Simulation summary

Compound & Space group & Case & Theory & Remark & Result \\
\hline
Mg2Hg2ZnTe5 & #119 & (001) in-plane biaxial strain of -1% & OFR2 & - & hole mass (harmonic mean over directions) 0.225 m_e; energy relative to the unstrained cell 1.006 meV/atom; mean in-plane stress, positive in tension -0.438 GPa \\
La2YCu3O6 & #12 & - & PBEsol & doubtful & hole mass (harmonic mean over directions) 1.934 m_e \\
MgHgTe2 & #31 & - & PBEsol+D3 & - & hole mass (harmonic mean over directions) 0.451 m_e \\
yttrium oxyiodide (YOI) & #166 & +2.4% biaxial strain in (0001), no Poisson relaxation & r2SCAN+D3(BJ) & - & hole mass (harmonic mean over directions) 0.827 m_e; energy relative to the unstrained cell 11.15 meV/atom; mean in-plane stress, positive in tension 3.103 GPa \\
Sr2AsF & #166 & - & LDA & doubtful & hole mass (harmonic mean over directions) 0.482 m_e \\
BiNS2F6 & #65 & - & HLE17 & doubtful & hole mass (harmonic mean over directions) 6.512 m_e \\
cubic perovskite potassium nickel trifluoride & - & (001) in-plane biaxial strain of -0.75% & PBEsol & doubtful & hole mass (harmonic mean over directions) 7.327 m_e \\
SrCaLa2CoTe2O12 & #146 & - & r2SCAN+rVV10 & doubtful & hole mass (harmonic mean over directions) 8.410 m_e \\
C6H4BCl3N2Se & #12 & P = 6 GPa & r2SCAN+D3(BJ) & - & hole mass (harmonic mean over directions) 1.378 m_e \\
MgHg2Se3 & Cc & - & TM & - & hole mass (harmonic mean over directions) 0.163 m_e \\
CdGa2SnAs4 & I-42m & - & TASK & - & hole mass (harmonic mean over directions) 0.108 m_e \\
Hg2Zn5S5Se2 & #160 & - & PBEsol & - & hole mass (harmonic mean over directions) 0.291 m_e \\
C10H24Cu2N4O8 & #2 & P = 1 GPa & r2SCAN+D4 & not the ground state; doubtful & hole mass (harmonic mean over directions) 3.054 m_e \\
Cu2CdSiS3Se & #8 & - & PBEsol & - & hole mass (harmonic mean over directions) 0.410 m_e; shear modulus (Hill average) 28.84 GPa; Young's modulus (Hill average) 77.34 GPa; Poisson's ratio (Hill average) 0.341; longitudinal speed of sound in a polycrystal 5.038 km/s \\
LaGaN2 & P3121 & -2.4% uniaxial strain along [0001] & r²SCAN & - & hole mass (harmonic mean over directions) 1.329 m_e; energy relative to the unstrained cell 5.032 meV/atom; uniaxial stress, positive in tension -4.348 GPa \\
CdClI & #11 & uniaxially strained by +3.6% along [001], zero transverse strain & rev-vdW-DF2 & doubtful & hole mass (harmonic mean over directions) 0.706 m_e \\